First-principles data

(110) tetragonal Nb1 Ru4 Y3 surface (P4/mmm), t_film = 4.6 Å by r²SCAN -> E_surf 1.5 J/m^2
RhNi2Si3 (P4/mmm) by MACE-MPA-0 (machine-learned potential) -> mean atomic volume 12 Å^3/atom
tetragonal Ga2 Te5 (I4/m), point defect Ta_Te (3-fold site), 1/20 substitution by DFT-LDA (remark: doubtful) -> total magnetic moment per cell 0.403 μB, largest single-site spin moment (m_max) 0.156 μB
monoclinic Ga1 In1 S1 Te1 (Pm) by TASK -> electron band mass 0.23 m_e
L21 ScAg2In, point defect In_Ag×, supercell size: 64 atoms, reference: pure elements by GGA-PBEsol (remark: doubtful) -> E_f 0.2 eV
TiPdGe (P-62m), Nb substituting for Pd, 11.1% Nb by TASK -> DOS within ~0.4 eV of E_F 0.511 states/eV per atom
trigonal Ba1 Ga1 H1 Sn1 (P3m1), point defect Bi_Sn, 1/9 substitution by r²SCAN -> unit-cell edge length a 4.597 Å, cell length c 5.347 Å, average bond length at the dopant site (3 nearest neighbors) 2.837 Å, volumetric strain based on volume per atom 0.907 %
CsCuF3 (P4/mbm), (101) surface, 6.7 Å film by r2SCAN+D3(BJ) -> conduction band minimum below the vacuum level 5.0 eV
monoclinic La3 O6 Sc1 Y2 (C2/m) by GGA-PBEsol -> mean atomic volume 20 Å^3/atom
monoclinic Au3 Pd1 Sn6 (P21/c) by GGA-PBEsol -> unit-cell edge length a 7.210 Å, unit cell dimension b 6.489 Å, cell length c 11.85 Å, mass density 10.40 g/cc, average nearest-neighbour interatomic distance 2.716 Å, β (conventional cell) 125.7 °
RhNi3 (Pmmn), (001) surface, 8.8 Å film by HSE (remark: doubtful: the run may have ended in a false, metastable or unconverged electronic or spin state) -> work function Φ 4.7 eV
Cr3Si-type Nb3Si, point defect Sb_Si, 1/8 substitution by SG4 -> DOS within ~0.4 eV of E_F 1.051 states/eV per atom
LaV2Si2C (P4/mmm), Ge substituting for Si, 1 in 8 by r²SCAN -> DOS within ~0.4 eV of E_F 0.615 states/eV per atom
monoclinic Cu1 S4 Sr1 Ta1 (P21/m) by HSE -> mean atomic volume 27 Å^3/atom
(100) monoclinic Pb3 Se2 Sn2 Te3 surface (C2/m), t_film = 6.4 Å by SCAN+rVV10 (remark: doubtful: it includes the strain energy of another functional's geometry) -> E_surf 0.5 J/m^2
InAl7P4As4 (Pm), Ge substituting for P (site 2 of 4), 1 in 16 by r²SCAN -> ΔE_sub 2.5 eV